DFT results

When HfZnPN (R-3m) is calculated with DFT (r2SCAN), the electrons per atom (filled shells, Hf 5d) is 2.1, the band centre from the valence band top (filled shells, Hf 5d) is -4.66 eV, the electrons per atom (filled shells, Zn 3d) is 10, the band centre from the valence band top (filled shells, Zn 3d) is -8.03 eV, the electrons per atom (filled shells, P 3p) is 4.5 and the band centre from the valence band top (filled shells, P 3p) is -3.61 eV.

When ZrSnO3 (R-3) is calculated with r2SCAN+rVV10, the electrons per atom (filled shells, Zr 4d) is 1.8, the band centre from the valence band top (filled shells, Zr 4d) is -4.64 eV, the electrons per atom (filled shells, Sn 5s) is 1.6, the band centre from the valence band top (filled shells, Sn 5s) is -4.51 eV, the electrons per atom (filled shells, Sn 5p) is 1.1 and the band centre from the valence band top (filled shells, Sn 5p) is -3.51 eV.

When NiCo2F6 (P4_2/mnm) is calculated with r2SCAN+U, the electrons per atom (filled shells, Ni 3d) is 8.1, the band centre from the valence band top (filled shells, Ni 3d) is -2.57 eV, the electrons per atom (filled shells, Co 3d) is 7.1, the band centre from the valence band top (filled shells, Co 3d) is -2.13 eV, the electrons per atom (filled shells, F 2p) is 5.7 and the band centre from the valence band top (filled shells, F 2p) is -4.21 eV.

When Y2MnNi3Ga4 (P-4m2) is calculated with DFT (r2SCAN), the electrons per atom (filled shells, Y 4d) is 2.1, the band centre from the Fermi level (filled shells, Y 4d) is -2.42 eV, the electrons per atom (filled shells, Mn 3d) is 5.5, the band centre from the Fermi level (filled shells, Mn 3d) is -3.03 eV, the electrons per atom (filled shells, Ni 3d) is 8.9 and the band centre from the Fermi level (filled shells, Ni 3d) is -1.87 eV.

We ran DFT (r2SCAN) on TlTaS3 (Pnma) and found that its electrons per atom (filled shells, Tl 6s) is 1.8, its band centre from the valence band top (filled shells, Tl 6s) is -4.17 eV, its electrons per atom (filled shells, Tl 6p) is 0.9, its electrons per atom (filled shells, Ta 5d) is 3.5, its electrons per atom (filled shells, S 3p) is 4.5 and its band centre from the valence band top (filled shells, S 3p) is -2.56 eV.

When Ba2AgIn3Ga4 (P-4m2) is calculated with DFT (r2SCAN), the electrons per atom (filled shells, In 5p) is 2.3, the band centre from the Fermi level (filled shells, In 5p) is -3.09 eV, the electrons per atom (filled shells, Ga 4s) is 1.2, the band centre from the Fermi level (filled shells, Ga 4s) is -6.15 eV, the electrons per atom (filled shells, Ga 4p) is 2.4 and the band centre from the Fermi level (filled shells, Ga 4p) is -2.62 eV.

When MoCr2Pt9 (P4/mmm) is calculated with DFT (r2SCAN), the electrons per atom (filled shells, Mo 4d) is 5.1, the band centre from the Fermi level (filled shells, Mo 4d) is -3.53 eV, the electrons per atom (filled shells, Cr 3d) is 4.9, the band centre from the Fermi level (filled shells, Cr 3d) is -2.06 eV, the electrons per atom (filled shells, Pt 5d) is 8.9 and the band centre from the Fermi level (filled shells, Pt 5d) is -3.79 eV.

We ran r2SCAN+rVV10 on Pb2Bi2Se5 (P-3m1) and found that its electrons per atom (filled shells, Se 4p) is 4.5 and its band centre from the valence band top (filled shells, Se 4p) is -2.39 eV.

When K2Np2O7 (Imma) is calculated with r2SCAN+U, the electrons per atom (filled shells, O 2p) is 4.5 and the band centre from the valence band top (filled shells, O 2p) is -2.12 eV.

When NiTi2Te4 (C2/m) is calculated with DFT (r2SCAN), the electrons per atom (filled shells, Te 5p) is 4.5 and the band centre from the Fermi level (filled shells, Te 5p) is -3.56 eV.

When LaAuZn2 (F-43m) is calculated with DFT (r2SCAN), the electrons per atom (filled shells, La 5d) is 3.2, the band centre from the Fermi level (filled shells, La 5d) is -2.27 eV, the electrons per atom (filled shells, La 4f) is 0.2, the band centre from the Fermi level (filled shells, La 4f) is -2.13 eV, the electrons per atom (filled shells, Au 5d) is 9.6 and the band centre from the Fermi level (filled shells, Au 5d) is -4.63 eV.

We ran DFT (r2SCAN) on Ba3In2 (C2/c) and found that its electrons per atom (filled shells, Ba 5p) is 6.0, its band centre from the Fermi level (filled shells, Ba 5p) is -14.29 eV, its electrons per atom (filled shells, In 5s) is 1.5, its band centre from the Fermi level (filled shells, In 5s) is -4.91 eV, its electrons per atom (filled shells, In 5p) is 3.1 and its band centre from the Fermi level (filled shells, In 5p) is -0.91 eV.